Calculated properties

At the RPBE level, tetragonal WTeMo2O12 (No. 107) (remark: doubtful: it includes the strain energy of another functional's geometry) shows a mixing enthalpy with respect to P4mm WMoO6 and P4mm TeMoO6 of 7.669 meV/atom.